Computed values

tetragonal Ti₂MoFe (P4/mmm) was studied in DFT (r2SCAN), where its largest spin magnetic moment in an atom-centered sphere equals 2.17 μB.
orthorhombic Ni₃MoO₄(TeO₃)₂ (P2₁2₁2₁) was studied in r2SCAN+U, where its largest spin magnetic moment in an atom-centered sphere equals 1.69 μB, its avg. spin splitting (VBM − 1 eV to VBM) equals 0.004 eV, its avg. spin splitting (CBM to CBM + 1 eV) equals 0.003 eV and its energy change from the most favourable altermagnetic order to the most favourable competing order equals 0.5 meV per magnetic atom.
Within r2SCAN+rVV10, CrPSeS3 (C2/m) is found to have a largest spin magnetic moment in an atom-centered sphere of 2.72 μB.
Na3Bi3US8 (R-3m) was studied in r2SCAN+rVV10, where its largest spin magnetic moment in an atom-centered sphere equals 1.90 μB.
orthorhombic Ca₂Y₅Fe₂ (Cmce) was studied in DFT (r2SCAN), where its largest spin magnetic moment in an atom-centered sphere equals 2.41 μB and its energy change from the most favourable altermagnetic order to the most favourable competing order equals -84 meV per magnetic atom.
Within DFT (r2SCAN), orthorhombic MnSnSb (Fmmm) is found to have a largest spin magnetic moment in an atom-centered sphere of 3.76 μB.
monoclinic Rb₂K₂RhO₄ (C2/m) was studied in DFT (r2SCAN), where its largest spin magnetic moment in an atom-centered sphere equals 1.34 μB.
Within r2SCAN+rVV10, SrFeC (P4/nmm) is found to have a largest spin magnetic moment in an atom-centered sphere of 1.49 μB.